crystal	system	functional	remark	adsorbate formation energy averaged over the layer, 10.9 nm⁻², with chemical potentials set by CH4(g) and H2(g) [eV]
CH adlayer on the Si/Ti-terminated C54-TiSi2(131) surface (a < b < c)	1.11 nm² surface supercell	rev-vdW-DF2	not checked against measurements; the surface itself rearranges	1.26